Formula  Space group  System  Method  Remark  Result
fluorinated monoclinic HfO2(-111), with 18.3 F per nm²  -  ligand transfer F* + Hhfac → hfac* + HF, which hands hfac to a top Hf atom (originally bonded to 5 F and 3 O), 1.31 nm² cell  ωB97M-V//r2SCAN+rVV10  not checked against measurements; includes a rearrangement after desorption; the starting site has a lower form; the surface is metastable, as it has a lower form  desorption energy (E_des) of the gas-phase product -0.02 eV
zinc-blende GaAs  F-43m  Pd on Ga's site  r2SCAN meta-GGA  -  shortest Pd–As separation, defect charge 0 2.43 Å; displacement of Pd from the lattice site in charge state 0 0.05 Å; shortest Pd–As separation, defect charge -2 2.41 Å; displacement of Pd from the lattice site in charge state -2 0.03 Å
electron-induced dipolar dissociation of gaseous Ni(PF3)4 into Ni(PF3)3⁺ and PF3⁻  -  -  B2GP-PLYP-D3(BJ)//ωB97X-D3(BJ)  not checked against measurements; the double hybrid and the other functionals disagree  thermochemical threshold Eth(0 K) 11.71 eV
amorphous Si3N4 film surface with NH2 and NH site densities of 4.3 and 4.3 nm⁻², respectively  -  reaction N-H* + HfCl4 → N-HfCl3* + HCl, 1.16 nm² cell  r2SCAN+rVV10  this method missed its lab check on barriers; its edge-sharing tetrahedra may be unusually reactive; one patch of a glass that a learned potential made; the slab has a lower form  activation energy Ea referenced to the adsorbed state 0.79 eV; ΔETS (vs. separated reactants) -1.29 eV
F_O defect in a-In-Ga-Zn-O with a cation ratio of In:Ga:Zn = 2:3:1  -  at an O site originally bonded to Ga at 1.88 Å, Ga at 2.02 Å, Zn at 2.12 Å, In at 2.22 Å, Fermi level at the conduction band minimum, against ½F2 and ½O2  DD-PBE0  a learned potential made the glass; not checked against measurements; one site in one model  formation energy of the defect in the +1 charge state -0.09 eV; formation energy of the defect in the -1 charge state 0.78 eV
non-crystalline In-Ga oxide of metal composition In:Ga = 1:2  -  O atom (neighbours Ga at 1.85 Å (which has 5 O), Ga at 1.93 Å (4 O), In at 2.09 Å (6 O); 3.81 Å from the defect) at interstitial H (charge -1; as H on metal; nearest metals In at 1.8 Å, Ga at 1.9 Å, Ga at 3.2 Å, In at 3.3 Å and Ga at 3.7 Å)  HSE06 ΔSCF on r2SCAN geometries  not checked against measurements; a learned potential made the glass; usually not the lowest form at this charge; without the cell's charged background, about 0.2 eV higher per unit of positive charge  oxygen 1s core-level binding energy minus its mean value in the film without defects -0.56 eV
gaseous Zn(SiMe3)2  -  name: bis(trimethylsilyl)zinc  ωB97X-D3(BJ)  -  Hirshfeld charge on Zn 0.29 e; Hirshfeld charge on each trimethylsilyl ligand -0.14 e
YAG (yttrium aluminium garnet)  -  Ge replacing Al, on the 24d site with 4 O neighbours at a mean 1.77 Å  r2SCAN meta-GGA  this charge state isn't settled  Q_Bader(Ge), q = +1 2.43 e; Q_Bader(Ge), q = -1 1.31 e
an N vacancy near the interface of Si3N4 on the polar faces of Al0.25Ga0.75N  -  1.4 Å into the amorphous Si3N4 from interface 2, the N face, (000-1), of Al0.25Ga0.75N against Si3N4, at a site bonded to 3 Si  r2SCAN meta-GGA  one site in one model; a metastable level in HSE06; the same calculation in HSE06 missed its lab check  trap energy ET − EV for the +1/0 transition, with respect to the Al0.25Ga0.75N valence band 2.84 eV
unsupported (112) nanosheet comprising 8 cationic layers of t-Hf0.5Zr0.5O2 (P42/nmc)  -  indexed on a 3.6 × 3.6 × 5.2 Å cell, Hf and Zr in alternate planes, with 1 × (3 O replaced by 2 N) on each face per 37 Å² cell  r2SCAN+rVV10  not checked against measurements; it may have no barrier to the lower form; only metastable  average cation Bader charge in cation layer 7 (counted from the surface with the higher vacuum level) 2.58 e; average cation Bader charge in cation layer 8 (counted from the surface with the higher vacuum level) 2.44 e
wet-chemical oxidation of the Si-H bond in a Si(SiH3)2(OH)-H cluster representing silicon by aqueous HO2⁻  -  3 further explicit waters, etchant at 1 mol/L, multistep oxidation  ωB97M-V/C-PCM//B3LYP-D4  this method missed its lab check  largest free energy barrier at 25 °C measured from the reactants or any preceding minimum 58.6 kJ/mol; decadic logarithm of the Eyring–Polanyi rate per bond in s⁻¹ at 25 °C with etchant at 1 mol dm⁻³ 2.5
calcium platinum arsenide (CaPtAs)  I41md, no. 109  r2SCAN structure  r2SCAN + Boltzmann transport with a constant relaxation time  this method missed its lab check on Hall coefficients for a constant mean free path; a component's sign depends on the scattering that is assumed; so anisotropic that a polycrystal's value can lie far from the mean  ordinary Hall coefficient for B ∥ a and ωcτ ≪ 1 at 295 K (RH < 0 for electrons) 5.24 ×10⁻¹⁰ m³/C; normal Hall coefficient at 295 K in a weak magnetic field parallel to c (negative for n-type conduction) -0.394 ×10⁻¹⁰ m³/C; low-field ordinary Hall constant at 295 K, averaged over field directions (positive if hole-like) 3.36 ×10⁻¹⁰ m³/C
gas-phase dissociative electron attachment e⁻ + AcOMe → OAc + CH3⁻  -  parent molecule: methyl acetate  CCSD(T)//ωB97X-D3(BJ)  not checked against measurements  thermochemical threshold Eth(0 K) 3.67 eV
epitaxial Rh strained to the in-plane lattice of Pd(100)  -  -  r2SCAN+rVV10  -  equibiaxial mismatch strain εxx = εyy relative to the film's own fcc (100) (tensile > 0) 2.7 %
(100) facet of HfF4  -  reaction Hf* + 4 F* + Hacnac(g) → Hf vacancy + HfF3(acnac)(g) + HF(g) (acnac = 4-iminopent-2-en-2-olate) at a top Hf atom (originally bonded to 6 F), 1.52 nm² cell  ωB97M-V//r2SCAN+rVV10  r2SCAN+rVV10 missed its lab check on which materials etch  total reaction energy per atom removed 3.38 eV
single layer of SnS-type GeSe  -  at -2% strain along the armchair axis with the other axis held, in a form with the cell's two metals shifted opposite ways, on the polar form's lattice  r2SCAN meta-GGA  not checked against measurements; the gap closes away from the polar form, so it's sensitive to the k-mesh  total energy with respect to the polar structure 225.62 meV per 4-atom cell
antipolar orthorhombic (Pbca) HfO2 with Er on 6.25% of the cation sites and compensating vacancies on 1.56% of the O sites  -  stress-free, one quasi-random Hf30Er2O63 cell  r2SCAN+rVV10  not checked against measurements  shortest axis of the pseudocubic unit cell 5.021 Å; intermediate pseudo-cubic cell parameter 5.066 Å; length of the longest pseudocubic cell edge 5.233 Å
amorphous SiO2 with 4.1 OH per 100 Å² of surface  -  reaction O-H* + AlMe2(OiPr) → O-AlMe(OiPr)* + CH4 (AlMe2(OiPr) = isopropoxodimethylaluminium) at a full inhibitor layer of acetic acid (bound by AcOH + OH* → C2H3O2* + H2O; 3.4 per nm²), 1.45 nm² cell, gas at 10 Pa  transition-state theory on r2SCAN+rVV10  not checked against measurements; an unconfirmed saddle; one patch of a glass that a learned potential made; the slab has a lower form; with estimated vibrations  log10 of the forward prefactor in s⁻¹ at 250 °C, with the adsorbed state as the initial state 13.8; base-10 logarithm of the unimolecular rate constant from the adsorbed state in s⁻¹ at 250 °C 3.2
fluorinated ZnO(10-10) in the wurtzite structure, 11.9×10¹⁴ F/cm²  -  reaction ZnBr* + F* + HBr(g) → ZnBr2* + HF(g) at a top Zn atom (originally bonded to 4 F and 1 O), 1.34 nm² cell  r2SCAN+rVV10  not checked against measurements; a state may be metastable; the surface is metastable, as it has a lower form  ΔE_uptake of the ligand -0.53 eV
gaseous InMeI  -  name: iodo(methyl)indium  PBE0-D3(BJ)//ωB97X-D3(BJ)  not checked against measurements  vertical ionization energy 7.54 eV; adiabatic IE 6.67 eV; EA (adiabatic) 2.14 eV
am-Ga2O3  -  O atom (bonded to 3 Ga; 3.14 Å from the defect) at an O vacancy (charge 0; the missing O was bonded to 3 Ga; nearest metals Ga at 1.3 Å, Ga at 1.8 Å, Ga at 1.9 Å, Ga at 3.2 Å and Ga at 3.4 Å)  LAK on r2SCAN geometries  such values missed their lab check; a learned potential made the glass; includes a lasting rearrangement of the glass  ¹⁷O NMR quadrupolar coupling parameter C_Q 5.07 MHz
pseudomorphic In0.5Al0.5As/In0.5Ga0.5As(001) heterostructure  -  interface 2  r2SCAN meta-GGA  the alloy is an ordered stand-in; not checked against measurements  conduction band offset (CBM of In0.5Al0.5As less that of In0.5Ga0.5As) 0.66 eV
gas-phase ion-pair formation e⁻ + AsH2Me → AsHMe⁺ + H⁻ + e⁻  -  -  PBE0-D3(BJ)//ωB97X-D3(BJ)  not checked against measurements  thermochemical threshold Eth(0 K) 10.96 eV
the reaction SiF* → F* + Si* on Ru/Si-terminated CsCl-type RuSi(110)  -  -  optB88-vdW//rev-vdW-DF2  not checked against measurements  energy change of the surface reaction, each species adsorbed on its own 0.78 eV
Si–Ge bond oxidation by H2O2 in aqueous solution for the Si(OSiH3)3-GeH3 cluster model of SiGe beneath its native oxide  -  3 further explicit waters, etchant at 1 mol/L, multistep oxidation  r2SCAN-D4/SMD//B3LYP-D4  this method missed its lab check; in ωB97M-V/SMD it lies below a neighboring minimum, so is no barrier from that side  Gibbs activation energy ΔG‡ of TS1 measured from the separate reactants (4 H transfers with formation of the Si-O bond, 25 °C) 83.4 kJ/mol
4H-carborundum  -  defect pair of a C self-interstitial and a C self-interstitial, 4H polytype, charge +1, spin 1/2, about Cs symmetry, nucleus: C with 2 C at 1.32 to 1.43 Å and 2 Si at 1.81 to 2.06 Å, part of the defect, 1.32 Å from the atom with the most spin  DD-PBE0 on HSE06 geometries  -  A_iso(¹³C) -18.9 MHz; ¹³C anisotropic hyperfine parameter b (A∥ = a + 2b) 17.4 MHz; Voronoi atomic spin population ρ 0.117 electrons
SiF2 adsorbed on Ru(0001), with a full layer of H in fcc hollows  -  coverage 0.99 per nm², intact  r2SCAN+rVV10  a bond of the surface opens  shortest Si(adsorbate)-Ru(surface) bond length 2.31 Å; shortest Si(adsorbate)-H(surface) bond length 1.71 Å; largest-magnitude change in Si-F bond length on adsorption (signed) -0.006 Å
the gas-phase dissociative ionization e⁻ + GeCl4(NH3) → GeCl3(NH3)⁺ + Cl + 2 e⁻  -  -  ωB97M-V//ωB97X-D3(BJ)  not checked against measurements  thermochemical threshold Eth(0 K) 9.84 eV
TaC  Fm-3m  slip by 1/2[1-10] on (110), under 2% tensile biaxial strain in the plane  r2SCAN meta-GGA  -  length of the slip vector, b 3.218 Å
barium-doped Hf0.5Zr0.5O2 in the polar Pca2_1 phase, Ba on 3.12% of cation sites with compensating V_O on 1.56% of O sites  -  (111) film at 0% biaxial strain, one quasi-random Zr16Hf15BaO63 cell  DFT-LDA  not checked against measurements  average low-frequency dielectric constant at constant strain 23.1; through-thickness static dielectric constant at fixed strain 23.1; average high-frequency dielectric constant ε∞ 5.31; long-axis (a) static dielectric constant, strain-clamped 20.5; ε22^S (static) 24.6; εc at fixed strain (static, polar axis) 24.3
amorphous Si2N2O surface bearing 1.7 NH2 groups, 3.4 OH groups and 3.4 NH groups per square nanometer  -  etch step (*NH)2(*O)Si(OH) + HCl(g) → (*NH)(*O)SiCl(OH) + *NH2 (HCl breaking the Si-N back bond), at the Si that starts bonded to O at 1.62, O at 1.66, N at 1.70 and N at 1.73 Å, whose 1.73 Å bond breaks, 1.18 nm² cell  rev-vdW-DF2//r2SCAN+rVV10  r2SCAN+rVV10 missed its lab check on barriers; a higher saddle may lie on the way; its edge-sharing tetrahedra may be unusually reactive; one patch of a glass that a learned potential made; one site of one small amorphous model; the saddle covers only a later part of the step; the surface is metastable, as it has a lower form  transition state energy ETS referenced to the free reactants 0.04 eV
gas-phase reaction ScCl3(PMe3) → ScCl3 + PMe3  -  -  PBE0-D3(BJ)  -  length of the Sc-P bond to the dissociating ligand before dissociation 2.647 Å; total Wiberg-Mayer bond index to the leaving ligand 0.54; relaxed stretching force constant of the bond being broken 92 N/m; QTAIM charge of the leaving ligand in the reactant 0.17 e; unrelaxed electronic dissociation energy 181 kJ/mol